When an O atom (bonded to 1 In and 3 Zn; 3.92 Å from the defect) at an O vacancy (charge +2; the missing O was bonded to 3 In and 1 Zn; nearest metals In at 2.2 Å, In at 2.3 Å, In at 2.6 Å, Zn at 2.7 Å and Ga at 3.1 Å) in amorphous InGaZnO4 quenched at 3 K/ps is calculated with HSE06 on r2SCAN geometries (remark: such values missed their lab check; a learned potential made the glass), the ¹⁷O C_Q is -2.14 MHz.
We ran HSE06 on r2SCAN geometries on an O atom (bonded to 1 In and 3 Zn; 3.58 Å from the defect) at an O vacancy (charge +2; the missing O was bonded to 2 In and 2 Zn; nearest metals Zn at 2.3 Å, In at 2.5 Å, In at 2.7 Å, Zn at 3.1 Å and Zn at 3.2 Å) in non-crystalline In-Zn oxide of metal composition In:Zn = 1:1 (remark: such values missed their lab check; a learned potential made the glass) and found that its ¹⁷O C_Q is -1.65 MHz.
We ran LAK on r2SCAN geometries on an O atom (bonded to 1 Ga and 2 Zn; to 1 Ga and 3 Zn without the defect; 2.92 Å from the defect) at an O vacancy holding two H (charge 0; as two H on metals; the missing O was bonded to 2 Ga and 1 Zn; nearest metals Ga at 1.8 Å, Zn at 1.9 Å, Ga at 2.2 Å, Zn at 3.2 Å and Ga at 3.2 Å) in non-crystalline Ga-Zn oxide of metal composition Ga:Zn = 1:1 (remark: such values missed their lab check; a learned potential made the glass) and found that its ¹⁷O C_Q is 4.87 MHz.
We ran LAK on r2SCAN geometries on an O atom (of a hydroxyl; neighbours In at 2.23 Å (which has 6 O), In at 2.25 Å (6 O), In at 2.36 Å (6 O); H at 0.989 Å; 0.99 Å from the defect) at interstitial H (charge +1; as a hydroxyl; nearest metals In at 2.6 Å, In at 2.7 Å, In at 2.8 Å, In at 2.9 Å and In at 3.0 Å) in non-crystalline In-Ga oxide of metal composition In:Ga = 3:1 (remark: such values missed their lab check; a learned potential made the glass; includes a lasting rearrangement of the glass) and found that its ¹⁷O C_Q is -5.63 MHz and its asymmetry parameter η of the electric field gradient tensor is 0.22.
When an O atom (bonded to 3 Ga; 2.99 Å from the defect) at an O vacancy holding one H (charge +1; as H on metal; the missing O was bonded to 3 Ga; nearest metals Ga at 1.8 Å, Ga at 1.8 Å, Ga at 2.6 Å, Ga at 3.1 Å and Ga at 3.4 Å) in non-crystalline Ga2O3 is calculated with LAK on r2SCAN geometries (remark: such values missed their lab check; a learned potential made the glass), the ¹⁷O C_Q is 5.25 MHz.
We ran r²SCAN on an O atom (bonded to 4 Zn; 2.83 Å from the defect) at an O vacancy holding one H (charge -1; as H on metal; the missing O was bonded to 4 Zn; nearest metals Zn at 1.8 Å, Zn at 1.8 Å, Zn at 2.2 Å, Zn at 2.7 Å and Zn at 3.3 Å) in non-crystalline Ga-Zn oxide of metal composition Ga:Zn = 1:5 (remark: such values missed their lab check; a learned potential made the glass; metals trap two of the electrons, and in HSE06 such forms are almost never as stable as charge +1; the sign means little, as η is near 1) and found that its ¹⁷O C_Q is -2.19 MHz and its asymmetry parameter η of the electric field gradient tensor is 0.91.
We ran HSE06 on r2SCAN geometries on an O atom (bonded to 4 In; 3.85 Å from the defect) at interstitial H (charge +1; as a hydroxyl; nearest metals In at 2.9 Å, In at 2.9 Å, In at 2.9 Å, In at 3.1 Å and In at 3.1 Å) in non-crystalline In2O3 (remark: such values missed their lab check; a learned potential made the glass) and found that its ¹⁷O C_Q is 2.32 MHz.
When an O atom (bonded to 2 In and 2 Ga; 2.71 Å from the defect) at an O vacancy holding one H (charge +1; as H on metal; the missing O was bonded to 1 In and 3 Ga; nearest metals Ga at 2.1 Å, Ga at 2.1 Å, In at 2.2 Å, Ga at 2.4 Å and Ga at 3.2 Å) in non-crystalline In-Ga oxide of metal composition In:Ga = 1:2 is calculated with HSE06 on r2SCAN geometries (remark: such values missed their lab check; a learned potential made the glass), the ¹⁷O C_Q is 1.65 MHz.
When an O atom (bonded to 1 Ga and 2 Zn; 3.42 Å from the defect) at interstitial H (charge -1; as H on metal; nearest metals Zn at 1.6 Å, In at 2.2 Å, Ga at 2.2 Å, Ga at 3.3 Å and Zn at 3.6 Å) in amorphous In-Ga-Zn oxide (In:Ga:Zn = 1:2:1) is calculated with LAK on r2SCAN geometries (remark: such values missed their lab check; a learned potential made the glass; usually not the lowest form at this charge; includes a lasting rearrangement of the glass), the ¹⁷O C_Q is 4.47 MHz.
We ran r²SCAN on an O atom (bonded to 3 In and 1 Zn; 3.37 Å from the defect) at an O vacancy holding one H (charge +1; as H on metal; the missing O was bonded to 1 In, 1 Ga and 2 Zn; nearest metals Ga at 1.7 Å, Zn at 2.1 Å, In at 2.5 Å, Zn at 2.8 Å and Zn at 3.5 Å) in In-Ga-Zn oxide (amorphous, 4:2:3 metal atomic ratio) (remark: such values missed their lab check; a learned potential made the glass) and found that its ¹⁷O C_Q is 2.37 MHz and its asymmetry parameter η of the electric field gradient tensor is 0.73.
When an O atom (bonded to 2 In and 1 Ga at 1.79 to 2.27 Å) in In-Ga-Zn oxide (amorphous, 2:2:1 metal atomic ratio) (defect-free, quenched sample 4) is calculated with HSE06 on r2SCAN geometries (remark: such values missed their lab check; a learned potential made the glass; the sign means little, as η is near 1), the ¹⁷O C_Q is 4.63 MHz.
When an O atom (bonded to 4 In; 2.62 Å from the defect) at interstitial H (charge +1; as a hydroxyl; nearest metals In at 2.4 Å, In at 2.5 Å, In at 2.6 Å, In at 2.8 Å and In at 3.3 Å) in non-crystalline In-Zn oxide of metal composition In:Zn = 5:1 is calculated with r²SCAN (remark: such values missed their lab check; a learned potential made the glass), the ¹⁷O C_Q is 1.63 MHz and the asymmetry parameter η of the electric field gradient tensor is 0.72.
We ran HSE06 on r2SCAN geometries on an O atom (bonded to 2 In and 2 Zn; 2.82 Å from the defect) at an O vacancy holding one H (charge +1; as H on metal; the missing O was bonded to 1 In, 1 Ga and 2 Zn; nearest metals Ga at 1.8 Å, Zn at 2.0 Å, In at 2.1 Å, Zn at 2.7 Å and Zn at 3.0 Å) in amorphous In-Ga-Zn oxide (In:Ga:Zn = 5:1:6) (remark: such values missed their lab check; a learned potential made the glass) and found that its ¹⁷O C_Q is 2.72 MHz.
When an O atom (bonded to 3 In and 1 Zn; 3.14 Å from the defect) at interstitial H (charge +1; as a hydroxyl; nearest metals Zn at 2.4 Å, In at 2.6 Å, Zn at 2.6 Å, Ga at 2.7 Å and In at 2.8 Å) in In-Ga-Zn oxide (amorphous, 2:1:1 metal atomic ratio) is calculated with r²SCAN (remark: such values missed their lab check; a learned potential made the glass; includes a lasting rearrangement of the glass), the ¹⁷O C_Q is -2.27 MHz and the asymmetry parameter η of the electric field gradient tensor is 0.81.
We ran HSE06 on r2SCAN geometries on an O atom (bonded to 3 In and 1 Zn; 3.04 Å from the defect) at interstitial H (charge -1; as a hydroxyl; nearest metals Ga at 2.3 Å, In at 2.7 Å, In at 2.7 Å, Zn at 3.1 Å and In at 3.2 Å) in In-Ga-Zn oxide (amorphous, 3:1:2 metal atomic ratio) (remark: such values missed their lab check; a learned potential made the glass; metals trap two of the electrons, and in HSE06 such forms are almost never as stable as charge +1; includes a lasting rearrangement of the glass) and found that its ¹⁷O C_Q is 2.13 MHz.
When an O atom (bonded to 2 Ga and 1 Zn; 2.69 Å from the defect) at an O vacancy (charge +2; the missing O was bonded to 1 In and 2 Ga; nearest metals Ga at 1.7 Å, Ga at 2.1 Å, In at 2.8 Å, Zn at 3.0 Å and Ga at 3.4 Å) in In-Ga-Zn oxide (amorphous, 1:4:1 metal atomic ratio) is calculated with r²SCAN (remark: such values missed their lab check; a learned potential made the glass), the ¹⁷O C_Q is 4.92 MHz and the asymmetry parameter η of the electric field gradient tensor is 0.78.
We ran r²SCAN on an O atom (neighbours Ga at 1.83 Å (which has 4 O), In at 2.14 Å (4 O), In at 2.17 Å (6 O); 2.18 Å from the defect) at an O vacancy (charge +2; the missing O was bonded to 1 In and 2 Ga; nearest metals Ga at 2.3 Å, Ga at 2.3 Å, Ga at 2.6 Å, Ga at 2.8 Å and In at 3.1 Å) in amorphous In-Ga oxide (In:Ga = 1:1) (remark: such values missed their lab check; a learned potential made the glass) and found that its ¹⁷O C_Q is 4.11 MHz and its asymmetry parameter η of the electric field gradient tensor is 0.51.
When an O atom (bonded to 3 In; to 3 In and 1 Zn without the defect; 2.15 Å from the defect) at interstitial H (charge -1; as a hydroxyl; nearest metals Zn at 2.6 Å, In at 2.6 Å, Zn at 3.0 Å, In at 3.0 Å and In at 3.2 Å) in In-Ga-Zn oxide (amorphous, 5:1:3 metal atomic ratio) is calculated with LAK on r2SCAN geometries (remark: such values missed their lab check; a learned potential made the glass; it may ionize in a larger cell; metals trap two of the electrons, and in HSE06 such forms are almost never as stable as charge +1; includes a lasting rearrangement of the glass), the ¹⁷O C_Q is 3.27 MHz.
When an O atom (bonded to 3 In and 1 Zn; 2.65 Å from the defect) at interstitial H (charge -1; as a hydroxyl; nearest metals Zn at 2.6 Å, In at 2.7 Å, In at 2.8 Å, Zn at 2.9 Å and In at 3.1 Å) in non-crystalline In-Zn oxide of metal composition In:Zn = 2:1 is calculated with HSE06 on r2SCAN geometries (remark: such values missed their lab check; a learned potential made the glass; it may ionize in a larger cell; metals trap two of the electrons, and in HSE06 such forms are almost never as stable as charge +1), the ¹⁷O C_Q is 3.79 MHz.
When an O atom (bonded to 2 In and 1 Ga; 3.44 Å from the defect) at interstitial H (charge -1; as a hydroxyl; nearest metals In at 2.4 Å, In at 2.5 Å, In at 2.6 Å, Ga at 2.8 Å and In at 3.1 Å) in non-crystalline In-Ga oxide of metal composition In:Ga = 2:1 is calculated with HSE06 on r2SCAN geometries (remark: such values missed their lab check; a learned potential made the glass; the structure isn't a minimum in HSE06; it may ionize in a larger cell; metals trap two of the electrons, and in HSE06 such forms are almost never as stable as charge +1), the ¹⁷O C_Q is 3.17 MHz.
When an O atom (bonded to 4 In; 2.82 Å from the defect) at interstitial H (charge -1; as H on metal; nearest metals In at 1.9 Å, In at 2.3 Å, In at 2.9 Å, Ga at 3.1 Å and Ga at 3.4 Å) in In-Ga-Zn oxide (amorphous, 10:1:1 metal atomic ratio) is calculated with LAK on r2SCAN geometries (remark: such values missed their lab check; a learned potential made the glass; usually not the lowest form at this charge), the ¹⁷O C_Q is 2.10 MHz.
When an O atom (bonded to 2 In, 1 Ga and 1 Zn at 1.91 to 2.30 Å) in In-Ga-Zn oxide (amorphous, 1:1:4 metal atomic ratio) (defect-free, quenched sample 4) is calculated with r²SCAN (remark: such values missed their lab check; a learned potential made the glass; the sign means little, as η is near 1), the ¹⁷O C_Q is 2.68 MHz and the asymmetry parameter η of the electric field gradient tensor is 0.97.
We ran LAK on r2SCAN geometries on an O atom (bonded to 2 In and 1 Zn; to 2 In and 2 Zn without the defect; 2.97 Å from the defect) at interstitial H (charge -1; as a hydroxyl; nearest metals Zn at 2.5 Å, In at 2.7 Å, Ga at 2.7 Å, Ga at 2.9 Å and Ga at 3.0 Å) in amorphous In-Ga-Zn oxide (In:Ga:Zn = 2:1:2) (remark: such values missed their lab check; a learned potential made the glass; it may ionize in a larger cell; metals trap two of the electrons, and in HSE06 such forms are almost never as stable as charge +1; includes a lasting rearrangement of the glass) and found that its ¹⁷O C_Q is 3.76 MHz.
We ran r²SCAN on an O atom (bonded to 3 In; 3.16 Å from the defect) at an O vacancy (charge +2; the missing O was bonded to 1 In, 1 Ga and 2 Zn; nearest metals In at 2.3 Å, Zn at 2.4 Å, Zn at 2.5 Å, Ga at 3.1 Å and Zn at 3.2 Å) in In-Ga-Zn oxide (amorphous, 4:1:1 metal atomic ratio) (remark: such values missed their lab check; a learned potential made the glass; includes a lasting rearrangement of the glass) and found that its ¹⁷O C_Q is 5.73 MHz and its asymmetry parameter η of the electric field gradient tensor is 0.16.